First-principles data

Task: estimate the rev-vdW-DF2//r²SCAN+rVV10 result for initially bare Si₀.₅Ge₀.₅(100)-p(2×2) with buckled dimers after adsorption of 6.5 O per nm² (1.23 nm² cell) (remark: a rebuilt layer, which a real surface needn't reach; one random arrangement of the alloy; r2SCAN+rVV10 missed its lab check on level shifts).
Answer: ΔV_vac relative to the unmodified surface, referenced to the bulk-like potential in the slab interior -0.41 eV

Q: What does RPBE//r²SCAN+rVV10 give for initially adsorbate-free 4H-SiC(11-20) bearing 0.9 adsorbed HF per nm² (1.07 nm² cell) (remark: r2SCAN+rVV10 missed its lab check on level shifts)?
A: The ΔV_vac relative to the unmodified surface, referenced to the bulk-like potential in the slab interior is 0.05 eV.

Task: estimate the RPBE//r²SCAN+rVV10 result for initially bare β-Si3N4(10-10), after adsorbing 1.5 H per nm² (1.32 nm² cell).
Answer: ΔV_vac relative to the unmodified surface, referenced to the bulk-like potential in the slab interior -0.31 eV

Task: estimate the HSE06//r²SCAN+rVV10 result for GaN(0001) (initially 0.75 ML NH₂ + 0.25 ML NH₃ filling the Ga top sites) with 8.6 Br atoms per nm² in place of NH₂ (1.05 nm² cell) (remark: a rebuilt layer, which a real surface needn't reach; the polar slab has an unscreened field).
Answer: ΔV_vac relative to the unmodified surface, referenced to the bulk-like potential in the slab interior 2.66 eV

Task: estimate the HSE06//r²SCAN+rVV10 result for Cl-covered Si(111) at 1.3 Cl atoms/nm², starting from the clean (2×2) reconstruction with adatoms and rest atoms (1.53 nm² cell) (remark: r2SCAN+rVV10 missed its lab check on level shifts).
Answer: ΔV_vac relative to the unmodified surface, referenced to the bulk-like potential in the slab interior 0.21 eV

Task: estimate the RPBE//r²SCAN+rVV10 result for hydroxylated monoclinic ZrO2(001), with 7.5 bridging OH per nm², after replacing 0.9 OH per nm² by F (1.07 nm² cell).
Answer: ΔV_vac relative to the unmodified surface, referenced to the bulk-like potential in the slab interior 0.13 eV

Q: What does RPBE//r²SCAN+rVV10 give for AlN(0001) at 3 F per 4 top-layer Al, in which 2.0 N atoms per nm² have each been replaced by 3 F (1.00 nm² cell) (remark: a rebuilt layer, which a real surface needn't reach; the polar slab has an unscreened field)?
A: The ΔV_vac relative to the unmodified surface, referenced to the bulk-like potential in the slab interior is -0.46 eV.

Q: What does rev-vdW-DF2//r²SCAN+rVV10 give for initially bare Cu2O(111), after adsorbing 14.5 HCl per nm² (1.24 nm² cell) (remark: a rebuilt layer, which a real surface needn't reach)?
A: The ΔV_vac relative to the unmodified surface, referenced to the bulk-like potential in the slab interior is 0.45 eV.